DFT results

Formula  Case  Method  Remark  O 1s binding energy shift without final-state effects, relative to the O average in the defect-free film [eV]  O 1s BE shift (initial state only, same atom, defective minus pristine) [eV]
amorphous InGaZnO4  O atom (bonded to 2 In, 1 Ga and 1 Zn; 3.03 Å from the defect) at an O vacancy holding two H (charge 0; as two H on metals; the missing O was bonded to 1 In and 2 Ga; nearest metals Ga at 2.0 Å, Ga at 2.0 Å, In at 2.4 Å, Zn at 2.9 Å and Zn at 3.0 Å)  DFT (r2SCAN)  not checked against measurements; a learned potential made the glass; with the core hole its sign may differ  0.00  -0.01